formula, space group, case, functional, remark, result
rhombohedral Fe7Co, #166, -, PBEsol+SOC, -, average DOS within approximately ±0.2 eV of the Fermi level 0.800 states/eV per atom; maximum spin magnetic moment on a single atom 2.527 Bohr magnetons; maximum on-site orbital magnetic moment (absolute value) 0.078 Bohr magnetons
ZrMoSe3Te, P3m1, at 4 GPa, HSE06, -, average DOS within approximately ±0.2 eV of the Fermi level 0.306 states/eV per atom
tetragonal Fe3GaAl2, #123, -3.6% biaxial strain parallel to (001), HSE06, doubtful: the cell isn't fully relaxed, average DOS within approximately ±0.2 eV of the Fermi level 0.303 states/eV per atom; spin polarization P close to the Fermi level -54.90 %; maximum spin magnetic moment on a single atom 2.945 Bohr magnetons; energy relative to the unstrained structure 185.7 meV atom⁻¹; mean in-plane stress σ_∥ (positive = tensile) -3.516 GPa
trigonal Hf3S2Se2Te2, #156, -, rVV10, -, average DOS within approximately ±0.2 eV of the Fermi level 0.233 states/eV per atom; Voigt–Reuss–Hill shear modulus 20.50 GPa; polycrystalline Young's modulus (Hill) 51.00 GPa; c11 96.76 GPa; c12 19.67 GPa; c13 12.61 GPa
tetragonal MgRh2NiC, #123, -, vdW-DF-cx, -, average DOS within approximately ±0.2 eV of the Fermi level 0.273 states/eV per atom
Hf3TaC4, Pmmm, -, PBEsol, -, average DOS within approximately ±0.2 eV of the Fermi level 0.199 states/eV per atom; Voigt–Reuss–Hill shear modulus 207.0 GPa; polycrystalline Young's modulus (Hill) 495.8 GPa; Poisson's ratio (Hill) 0.198; isotropic aggregate V_P 6.405 km/s; polycrystalline transverse sound velocity 3.932 km/s
tetragonal Ca2MgSnN, #123, -, TM, doubtful, average DOS within approximately ±0.2 eV of the Fermi level 0.421 states/eV per atom
rhombohedral In4AlPSb4, #160, -, WC, -, average DOS within approximately ±0.2 eV of the Fermi level 0.038 states/eV per atom
orthorhombic PtAuIn, #74, -, HSE06, -, average DOS within approximately ±0.2 eV of the Fermi level 0.142 states/eV per atom; Voigt–Reuss–Hill shear modulus 48.71 GPa; polycrystalline Young's modulus (Hill) 128.6 GPa; Poisson's ratio (Hill) 0.320; isotropic aggregate V_P 3.716 km/s; polycrystalline transverse sound velocity 1.913 km/s
trigonal MnNi3Ga2, #164, "(0001) plane strained biaxially by +1.5%, remaining dimensions unchanged", LDA, -, average DOS within approximately ±0.2 eV of the Fermi level 0.618 states/eV per atom; spin polarization P close to the Fermi level -26.17 %; maximum spin magnetic moment on a single atom 3.418 Bohr magnetons
tetragonal LaIr2In2, #139, -, HISS+SOC, -, average DOS within approximately ±0.2 eV of the Fermi level 0.422 states/eV per atom
tetragonal Al4NPAs2, #111, -, LDA, -, average DOS within approximately ±0.2 eV of the Fermi level 0.037 states/eV per atom
hexagonal Si, #189, -, HISS, "doubtful: differences from other cells or methods may come from unequal k-meshes, smearings or other settings", average DOS within approximately ±0.2 eV of the Fermi level 0.361 states/eV per atom
Mg6SnAl, P4/mmm, on the lattice of Mg6GaAl, r²SCAN, "doubtful: the k-mesh, or the interpolation on it, may be too coarse", average DOS within approximately ±0.2 eV of the Fermi level 0.383 states/eV per atom
tetragonal LaRu2AsP, #107, -, WC, -, average DOS within approximately ±0.2 eV of the Fermi level 0.557 states/eV per atom
LuHCl, R-3m, -, r²SCAN, -, average DOS within approximately ±0.2 eV of the Fermi level 0.137 states/eV per atom
cubic HfPdCuIn, #216, +3% biaxial strain parallel to (110), LDA, -, average DOS within approximately ±0.2 eV of the Fermi level 0.407 states/eV per atom; mean magnitude of the group velocity on the Fermi surface 4.948 10⁵ m/s
Hf2ZrAg, P4/mmm, -, PBEsol, -, average DOS within approximately ±0.2 eV of the Fermi level 0.740 states/eV per atom; mean magnitude of the group velocity on the Fermi surface 3.233 10⁵ m/s; Voigt–Reuss–Hill shear modulus 51.20 GPa; polycrystalline Young's modulus (Hill) 134.0 GPa; c11 194.4 GPa; c12 54.04 GPa
NiAs-type SnCu, #194, +1% biaxial strain parallel to (0001), r²SCAN, -, average DOS within approximately ±0.2 eV of the Fermi level 0.319 states/eV per atom; mean magnitude of the group velocity on the Fermi surface 11.95 10⁵ m/s; energy relative to the unstrained structure 2.070 meV atom⁻¹; mean in-plane stress σ_∥ (positive = tensile) 1.728 GPa
In2Ga2NSb3, P3m1, on the lattice of In2Al2NSb3, r²SCAN, -, average DOS within approximately ±0.2 eV of the Fermi level 0.144 states/eV per atom
tetragonal Pd2AgSn, #123, in the unit cell of Au2AgSn, vdW-DF3-opt2, -, average DOS within approximately ±0.2 eV of the Fermi level 0.423 states/eV per atom
tetragonal Sr2CaAl, #99, -, HISS, -, average DOS within approximately ±0.2 eV of the Fermi level 0.647 states/eV per atom; Voigt–Reuss–Hill shear modulus 14.00 GPa; polycrystalline Young's modulus (Hill) 33.80 GPa; c11 38.63 GPa; c12 7.08 GPa; c13 13.65 GPa
hexagonal LaCuAs, #194, in the unit cell of LaAgAs, PBEsol, -, average DOS within approximately ±0.2 eV of the Fermi level 0.923 states/eV per atom
rhombohedral SrPtZn2, #160, -, TM, -, average DOS within approximately ±0.2 eV of the Fermi level 0.500 states/eV per atom; mean magnitude of the group velocity on the Fermi surface 5.965 10⁵ m/s